r2SCAN+rVV10 run on zinc blende GaN doped with 8.33% La on the cation sites, stress-free, one quasi-random Ga44La4N48 cell finished: mean Bader charge of Ga = 1.63 e, mean Bader charge of La = 1.84 e, mean Bader charge of N = -1.65 e
r2SCAN+rVV10 run on wurtzite GaN with Mg on 25% of the cation sites and Sn on 25% of the cation sites, stress-free, one quasi-random Ga24Mg12Sn12N48 cell finished: mean Bader charge of Ga = 1.65 e, mean Bader charge of Mg = 1.70 e, mean Bader charge of Sn = 2.00 e, mean Bader charge of N = -1.75 e
r2SCAN+rVV10 run on zinc blende GaN doped with 20.8% Sc on the cation sites, stress-free, one quasi-random Ga38Sc10N48 cell finished: mean Bader charge of Ga = 1.63 e, mean Bader charge of Sc = 1.88 e, mean Bader charge of N = -1.68 e
r2SCAN+rVV10 run on Sc-doped layered hexagonal GaN (8.33% of cation sites, layers held flat), clamped to the wurtzite phase's (0001) plane at +2% biaxial strain, one quasi-random Ga44Sc4N48 cell finished: mean Bader charge of Ga = 1.70 e, mean Bader charge of Sc = 1.90 e, mean Bader charge of N = -1.72 e
r2SCAN+rVV10 run on (Ca, Sn)-codoped w-GaN with Ca on 8.33% and Sn on 8.33% of cation sites, stress-free, one quasi-random Ga40Ca4Sn4N48 cell finished: mean Bader charge of Ga = 1.65 e, mean Bader charge of Ca = 1.45 e, mean Bader charge of Sn = 2.04 e, mean Bader charge of N = -1.67 e
r2SCAN+rVV10 run on ZB GaN containing 16.7% calcium and 16.7% zirconium (cation basis), stress-free, one quasi-random Ga32Ca8Zr8N48 cell finished: mean Bader charge of Ga = 1.61 e, mean Bader charge of Zr = 2.25 e, mean Bader charge of Ca = 1.45 e, mean Bader charge of N = -1.69 e
r2SCAN+rVV10 run on Mg/Hf co-substituted GaN in the layered hexagonal phase, kept flat, with cation-site fractions of 8.33% and 8.33%, respectively, stress-free, one quasi-random Ga40Mg4Hf4N48 cell finished: mean Bader charge of Ga = 1.69 e, mean Bader charge of Mg = 1.71 e, mean Bader charge of Hf = 2.37 e, mean Bader charge of N = -1.75 e
r2SCAN+rVV10 run on (Ca, Zr)-codoped w-GaN with Ca on 8.33% and Zr on 8.33% of cation sites, (0001) film at +2% biaxial strain, one quasi-random Ga40Ca4Zr4N48 cell finished: mean Bader charge of Ga = 1.64 e, mean Bader charge of Ca = 1.47 e, mean Bader charge of Zr = 2.32 e, mean Bader charge of N = -1.68 e
r2SCAN+rVV10 run on wurtzite GaN with Zn on 16.7% of the cation sites and Ta on 8.33% of the cation sites, stress-free, one quasi-random Ga36Zn8Ta4N48 cell finished: mean Bader charge of Ga = 1.66 e, mean Bader charge of Zn = 1.12 e, mean Bader charge of Ta = 2.50 e, mean Bader charge of N = -1.64 e
r2SCAN+rVV10 run on layered hexagonal (held flat) GaN with O on 12.5% of the anion sites and compensating vacancies on 4.17% of the cation sites, stress-free, Ga46N42O6 cell finished: mean Bader charge of Ga = 1.73 e, mean Bader charge of N = -1.71 e, mean Bader charge of O = -1.33 e
r2SCAN+rVV10 run on wurtzite GaN alloyed with Lu at 16.7% of the cation sites, (0001) film at -1% biaxial strain, one quasi-random Ga40Lu8N48 cell finished: mean Bader charge of Ga = 1.65 e, mean Bader charge of Lu = 1.95 e, mean Bader charge of N = -1.70 e
r2SCAN+rVV10 run on (Mg, W)-codoped w-GaN with Mg on 6.25% and W on 2.08% of cation sites, stress-free, one quasi-random Ga44Mg3WN48 cell finished: mean Bader charge of Ga = 1.66 e, mean Bader charge of Mg = 1.70 e, mean Bader charge of W = 2.49 e, mean Bader charge of N = -1.68 e
r2SCAN+rVV10 run on P42/nmc tetragonal Hf0.5Zr0.5O2, Ga on 6.25% of cation sites, compensating O vacancies on 1.56% of O sites, clamped to the polar phase's (111) plane at 0% biaxial strain, in its own lowest orientation, one quasi-random Hf15Zr15Ga2O63 cell (remark: the tetragonal cell is distorted, and is tetragonal only on average) finished: mean Bader charge of Ga = 1.99 e, mean Bader charge of Hf = 2.73 e, mean Bader charge of Zr = 2.69 e, mean Bader charge of O = -1.35 e
r2SCAN+rVV10 run on wurtzite GaN alloyed with Dy at 25% of the cation sites, stress-free, one quasi-random Ga36Dy12N48 cell finished: mean Bader charge of Ga = 1.63 e, mean Bader charge of Dy = 1.90 e, mean Bader charge of N = -1.70 e
r2SCAN+rVV10 run on wurtzite GaN with Be on 18.8% of the cation sites and compensating vacancies on 6.25% of the N sites, stress-free, one quasi-random Ga39Be9N45 cell finished: mean Bader charge of Ga = 1.65 e, mean Bader charge of Be = 1.72 e, mean Bader charge of N = -1.77 e
r2SCAN+rVV10 run on wurtzite GaN co-doped with Zn on 2.08% of cation sites and O on 2.08% of anion sites, stress-free, one quasi-random Ga47ZnN47O cell finished: mean Bader charge of Ga = 1.67 e, mean Bader charge of Zn = 1.13 e, mean Bader charge of N = -1.67 e, mean Bader charge of O = -1.34 e
r2SCAN+rVV10 run on rock salt GaN with In on 4.17% of the cation sites, stress-free, one quasi-random Ga46In2N48 cell finished: mean Bader charge of Ga = 1.76 e, mean Bader charge of In = 1.76 e, mean Bader charge of N = -1.76 e
r2SCAN+rVV10 run on Y-doped layered hexagonal GaN (8.33% of cation sites, layers held flat), clamped to the wurtzite phase's (0001) plane at -1% biaxial strain, one quasi-random Ga44Y4N48 cell finished: mean Bader charge of Ga = 1.67 e, mean Bader charge of Y = 2.01 e, mean Bader charge of N = -1.70 e
r2SCAN+rVV10 run on Sc-doped rocksalt GaN with 4.17% of the cation sites substituted, stress-free, one quasi-random Ga46Sc2N48 cell finished: mean Bader charge of Ga = 1.76 e, mean Bader charge of Sc = 1.94 e, mean Bader charge of N = -1.76 e
r2SCAN+rVV10 run on Zn-doped wurtzite GaN with 18.8% cation substitution and compensating N vacancies on 6.25% of N sites, stress-free, one quasi-random Ga39Zn9N45 cell finished: mean Bader charge of Ga = 1.65 e, mean Bader charge of Zn = 1.05 e, mean Bader charge of N = -1.64 e
r2SCAN+rVV10 run on wurtzite GaN with Sc on 25% of the cation sites, (0001) film at +2% biaxial strain, one quasi-random Ga36Sc12N48 cell finished: mean Bader charge of Ga = 1.64 e, mean Bader charge of Sc = 1.91 e, mean Bader charge of N = -1.71 e
r2SCAN+rVV10 run on wurtzite GaN alloyed with La at 8.33% of the cation sites, (0001) film at -2% biaxial strain, one quasi-random Ga44La4N48 cell finished: mean Bader charge of Ga = 1.65 e, mean Bader charge of La = 1.84 e, mean Bader charge of N = -1.67 e
r2SCAN+rVV10 run on wurtzite GaN with Be on 12.5% of the cation sites and Sn on 12.5% of the cation sites, stress-free, one quasi-random Ga36Be6Sn6N48 cell finished: mean Bader charge of Ga = 1.65 e, mean Bader charge of Sn = 2.04 e, mean Bader charge of Be = 1.73 e, mean Bader charge of N = -1.71 e
r2SCAN+rVV10 run on (Mg, Nb)-codoped w-GaN with Mg on 25% and Nb on 12.5% of cation sites, stress-free, one quasi-random Ga30Mg12Nb6N48 cell finished: mean Bader charge of Ga = 1.64 e, mean Bader charge of Nb = 2.36 e, mean Bader charge of Mg = 1.70 e, mean Bader charge of N = -1.75 e